Ti3Hf2SiCN3 (Imm2, no. 44) (external pressure of 1.5 GPa) was studied in DFT (PBEsol), where its lattice parameter along the a axis equals 3.128 Å, its b-axis length equals 4.413 Å, its c-axis lattice parameter equals 18.03 Å, its density ρ equals 7.775 g/cc, its nearest-neighbor distance averaged over all atoms equals 2.137 Å and its shortest C–X distance (X in the first shell) equals 2.093 Å.

LuYLa2O6 (P3m1, no. 156) (+1% uniaxial deformation along [11-20]) was studied in DFT (PBE), where its strain-induced change in total energy equals 0.138 meV atom⁻¹ and its applied uniaxial stress (σ > 0 for tension) equals 0.333 GPa.